Computed values

| Compound | Space group | Case | Theory | Result |
|---|---|---|---|---|
| Hf3In3Al2 | P-62m | - | LDA (VWN) | DOS within ~0.2 eV of EF 0.547 states/eV per atom |
| In2GaBBi2Sb2 | Pmm2, No. 25 | - | DFT-HSE06 | DOS within ~0.2 eV of EF 0.042 states/eV per atom |
| TiYPO | P4/nmm, No. 129 | at the lattice parameters of YRuPO | DFT-HSE06 | DOS within ~0.2 eV of EF 0.302 states/eV per atom |
| ScYSi2 | Amm2, No. 38 | at the lattice parameters of YScGe2 | MS-B86bl | DOS within ~0.2 eV of EF 0.549 states/eV per atom; avg. Fermi velocity vF 4.213 10⁵ m/s |
| MoNbTi2N4 | P-6m2, No. 187 | - | optB88-vdW | DOS within ~0.2 eV of EF 0.675 states/eV per atom |
| NiPtRu2 | Cmmm, No. 65 | +2.4% equibiaxial strain in (100), other strain components zero | DFT-PBEsol | DOS within ~0.2 eV of EF 1.601 states/eV per atom; avg. Fermi velocity vF 3.320 10⁵ m/s; isotropically averaged Drude plasma energy 7.170 eV; direction-averaged resistivity scaling figure of merit (ρ0λ) 4.303 10⁻¹⁶ Ω m²; strain energy Es 30.10 meV/atom; average in-plane stress (σxx + σyy)/2 (tensile > 0) 14.13 GPa |
| palladium monosilicide | P213, No. 198 | at the lattice parameters of PdGa | DFT-PBEsol | DOS within ~0.2 eV of EF 0.359 states/eV per atom |
| W5Mo4 | I4/mmm | -2% biaxial strain in the (100) plane | DFT-PBEsol | DOS within ~0.2 eV of EF 0.526 states/eV per atom; strain energy Es 23.70 meV/atom; average in-plane stress (σxx + σyy)/2 (tensile > 0) -12.38 GPa |
| LaSr | P-3m1, No. 164 | at the lattice parameters of CaLa | DFT-r2SCAN | DOS within ~0.2 eV of EF 1.165 states/eV per atom; isotropically averaged Drude plasma energy 2.388 eV; intraband plasma energy for polarisation parallel to the basal plane 2.358 eV; free-carrier plasma energy in the c direction 2.447 eV; direction-averaged resistivity scaling figure of merit (ρ0λ) 29.30 10⁻¹⁶ Ω m²; (ρλ)_ab 28.80 10⁻¹⁶ Ω m² |
| Cu3Co | R-3m, No. 166 | - | DFT (LDA) | DOS within ~0.2 eV of EF 0.747 states/eV per atom; avg. Fermi velocity vF 3.905 10⁵ m/s; spin polarisation of the electronic states near the Fermi level -50.30 %; largest single-site spin moment (m_max) 1.395 μB |
| Mg4Cu3Ga | P4/mmm | - | rev-vdW-DF2 | DOS within ~0.2 eV of EF 0.283 states/eV per atom |
| WTaSe3Te | P3m1, No. 156 | sheared by +3% between the [0001] and [1-100] axes | r2SCAN+D3(BJ) | DOS within ~0.2 eV of EF 0.489 states/eV per atom; strain energy Es 0.754 meV/atom; shearing stress 0.324 GPa |
| In2GaTe3 | P-3m1 | +2% biaxial strain in the (0001) plane | vdW-DF2 | DOS within ~0.2 eV of EF 0.515 states/eV per atom; average in-plane stress (σxx + σyy)/2 (tensile > 0) 0.903 GPa |
| Ge2TeSe6 | C2/m, No. 12 | - | rVV10 | DOS within ~0.2 eV of EF 0.277 states/eV per atom |
| La2InAl | P4/mmm | - | DFT-PBEsol | DOS within ~0.2 eV of EF 0.537 states/eV per atom; avg. Fermi velocity vF 3.232 10⁵ m/s; Hill-averaged shear modulus GH 26.15 GPa; VRH-averaged elastic modulus E 67.56 GPa; elastic tensor component C11 69.44 GPa; elastic tensor component C12 45.67 GPa |
| Ge2Sc2Se5 | R3m, No. 160 | - | TASK | DOS within ~0.2 eV of EF 0.166 states/eV per atom |